DFT results

With HISS, we obtain for N_O-H complex near the a-Al2O3/a-InGa3Zn2O8 interface (at a depth of 6.3 Å in amorphous InGa3Zn2O8 from interface 1) (remark: one site in one model; the glass itself may hold the carrier; the passivant doesn't stay bonded at the defect; includes a wider rearrangement of the stack; an unsure charge correction; the same calculation in HSE06 missed its lab check) a thermodynamic transition level ε(+5/+4) relative to the valence band maximum of amorphous InGa3Zn2O8 of 3.24 eV, a thermodynamic transition level ε(+5/0) relative to the valence band maximum of amorphous InGa3Zn2O8 of 3.25 eV and a thermodynamic transition level ε(+4/0) relative to the valence band maximum of amorphous InGa3Zn2O8 of 3.25 eV.